Calculated properties

According to DD-PBE0 on HSE06 geometries, the Y-Y pair (Y_Ti–Y_Ti) in anatase TiO2 (charge -1, spin 1/2, about C1 symmetry, nucleus: Y with 6 O at 2.10 to 2.28 Å, part of the defect, 4.64 Å from the atom with the most spin) (remark: the isotropic part lacks core polarization) has an isotropic hyperfine constant a of yttrium-89 of 0.26 MHz and an axial component b of the ⁸⁹Y hyperfine tensor (where A∥ = a + 2b) of -0.02 MHz.